{"formula": "amorphous InGaZnO4", "case": "O atom (bonded to 2 In and 1 Zn; 3.21 Å from the defect) at an O vacancy (charge 0; the missing O was bonded to 1 In, 1 Ga and 1 Zn; nearest metals In at 1.8 Å, Zn at 1.9 Å, Ga at 2.3 Å, In at 2.9 Å and In at 3.5 Å)", "xc": "r²SCAN", "remark": "not checked against measurements; a learned potential made the glass; with the core hole its sign may differ", "initial-state O 1s binding-energy shift (relative to its element's mean in the defect-free film) [eV]": -0.52, "initial-state O 1s binding-energy shift (relative to the same atom without the defect) [eV]": 0.03}